Simulation summary

Calculations on YHF₂ (space group P4/mmm) with PBEsol yield a static permittivity of 7.3.
Calculations on 2H-SiC (space group P6₃mc) (under 10 GPa) with PBE yield a static permittivity of 10.3. When SiC (3C and 6H) at ambient pressure is measured, the static permittivity is 9.7.